DFT results

Q: What does kinetic Monte Carlo on the mean of r2SCAN and BEEF-vdW give for oxygen on the (0001) face of ruthenium after a 30-langmuir dose of O<sub>2</sub> at 400 K?
A: The O* coverage is 0.67 ML.

Q: What does kinetic Monte Carlo on the mean of r2SCAN and BEEF-vdW give for oxygen on the (111) face of aluminum after a 300-langmuir dose of O<sub>2</sub> at 600 K (remark: a bulk oxide is more stable)?
A: The O* coverage is 1 ML.

Task: estimate the kinetic Monte Carlo on BEEF-vdW (VASP) result for oxygen on the (110) face of tungsten after a 10-langmuir dose of O<sub>2</sub> at 300 K.
Answer: O* coverage 0.81 ML

Q: What does kinetic Monte Carlo on r2SCAN (our DFT code) give for oxygen on the (110) face of niobium after a 2-langmuir dose of O<sub>2</sub> at 600 K?
A: The O* coverage is 0.076 ML.

Task: estimate the kinetic Monte Carlo on PET-MAD (a learned potential) result for oxygen on the (110) face of molybdenum after a 300-langmuir dose of O<sub>2</sub> at 600 K.
Answer: O* coverage 0.92 ML

Q: What does kinetic Monte Carlo on the mean of r2SCAN and BEEF-vdW give for oxygen on Ru_ML/Pt(111) exposed to 30 L O<sub>2</sub> at 400 K?
A: The O* coverage is 0.71 ML.

Task: estimate the kinetic Monte Carlo on BEEF-vdW (VASP) result for oxygen on the (111) face of palladium after a 30-langmuir dose of O<sub>2</sub> at 700 K.
Answer: O* coverage 0.003 ML

Task: estimate the kinetic Monte Carlo on BEEF-vdW (VASP) result for oxygen on the (111) face of platinum after a 1000-langmuir dose of O<sub>2</sub> at 300 K.
Answer: O* coverage 0.10 ML

Q: What does kinetic Monte Carlo on PET-MAD (a learned potential) give for oxygen on a monolayer of Pd on Ru(0001), after 3 L of O2 at 350 K?
A: The O* coverage is 0.47 ML.

Q: What does kinetic Monte Carlo on the mean of r2SCAN and BEEF-vdW give for oxygen on the (0001) face of cobalt after a 10-langmuir dose of O<sub>2</sub> at 300 K (remark: a bulk oxide is more stable)?
A: The O* coverage is 0.34 ML.

Task: estimate the kinetic Monte Carlo on r2SCAN (VASP) result for oxygen on Pt_ML/Ir(111) exposed to 1000 L O<sub>2</sub> at 250 K.
Answer: O* coverage 0.00 ML

Q: What does kinetic Monte Carlo on the mean of r2SCAN and BEEF-vdW give for oxygen on the (111) face of silver after a 1000-langmuir dose of O<sub>2</sub> at 250 K (remark: a saddle wasn't confirmed)?
A: The O* coverage is 0.00 ML.